First-principles data

| Compound | Case | Method | Remark | Result |
|---|---|---|---|---|
| thiophene adsorbed on α-quartz SiO2(0001) with 9.7 geminal silanols per nm² | coverage 0.70 per nm², intact | rev-vdW-DF2//r²SCAN+rVV10 | the same calculation in r2SCAN+rVV10 missed its lab check | Ead (negative values indicate attraction to the surface) -0.30 eV |
| ethanol adsorbed on clean Mo(110) | associative (non-dissociative) adsorption at 0.89 nm⁻² | r²SCAN+rVV10 | this method missed its lab check | Ead (negative values indicate attraction to the surface) -1.09 eV |
| adsorbed HCHO on Si-terminated CoSi2(111) | - | r²SCAN+rVV10//rev-vdW-DF2 | the same calculation in rev-vdW-DF2 missed its lab check | adsorption energy, with more negative values meaning stronger binding -1.49 eV; ΔE_form with CH4, H2O and H2 gases as the energy reference 1.12 eV |
| AlH(N(CH3)2)2 adsorbed on Al/Sc-terminated Al3Sc(111) | - | r²SCAN+rVV10//rev-vdW-DF2 | the same calculation in rev-vdW-DF2 missed its lab check | adsorption energy, with more negative values meaning stronger binding -2.23 eV; formation energy (reference phases: Al(s), CH4(g), NH3(g), H2(g)) 1.99 eV |
| Ni(acac)2 adsorbed on Al/Ni-terminated NiAl(110) precovered with 2.4 CH3 per nm² | 1.64 nm² cell, acac: acetylacetonate | RPBE//rev-vdW-DF2 | the same calculation in rev-vdW-DF2 missed its lab check on clean surfaces | adsorption energy, with more negative values meaning stronger binding 0.38 eV; change in adsorbate binding energy from the clean surface (positive = weakened, negative = strengthened) 0.32 eV |
| Cl2 adsorbed on Cl-terminated Si(100)-(2×1) with one Cl per dimer atom | associative (non-dissociative) adsorption at 0.85 nm⁻² | rev-vdW-DF2//r²SCAN+rVV10 | not checked against measurements; at best metastable, as a reacted form is lower in r2SCAN+rVV10 | Ead (negative values indicate attraction to the surface) -0.16 eV |
| aniline adsorbed on β-Si3N4(0001) with 6.0 F and 6.0 NH per nm² | associative (non-dissociative) adsorption at 0.67 nm⁻² | RPA@PBEsol//r²SCAN+rVV10 | not checked against measurements | Ead (negative values indicate attraction to the surface) -0.51 eV |
| SiI2* on Si-terminated TiSi(210) (cell axes b < c < a) | - | rev-vdW-DF2 | this method missed its lab check; a bond is so stretched that an adsorbate may be little more than its pieces | adsorption energy, with more negative values meaning stronger binding -3.01 eV; ΔE_form with HI, SiH4 and H2 gases as the energy reference -3.09 eV |
| CH3C(CH2)NC(CH3)NC(CH3)CH3 on Ni-terminated delta-Ni2Si(100) (axes b < a < c) | - | rev-vdW-DF2 | this method missed its lab check | adsorption energy, with more negative values meaning stronger binding -2.90 eV; ΔE_form with CH4, NH3 and H2 gases as the energy reference 6.27 eV |
| Si2H6 adsorbed on Si-terminated IrSi(011) (axes b < a < c) | - | RPBE//rev-vdW-DF2 | the same calculation in rev-vdW-DF2 missed its lab check; some starts fell apart, so it may be short-lived | adsorption energy, with more negative values meaning stronger binding 0.30 eV; formation energy referenced to gas-phase SiH4 and H2 0.42 eV |
| NH2 on TiN(111) terminated by a complete O layer in the following N positions, with H on one third of the O | associative (non-dissociative) adsorption at 1.08 nm⁻² | vdW-DF2 | not checked against measurements; an idealized termination; at best metastable, as a reacted form is lower in r2SCAN+rVV10; a bond of the surface opens | Ead (negative values indicate attraction to the surface) -2.62 eV |
| SiF4 adsorbed on hydroxylated α-Al2O3(0001), with 15.3 bridging OH per nm² | coverage 0.73 per nm², intact | HSE06-D3//r²SCAN+rVV10 | not checked against measurements; a bond of the surface opens | Ead (negative values indicate attraction to the surface) -0.77 eV |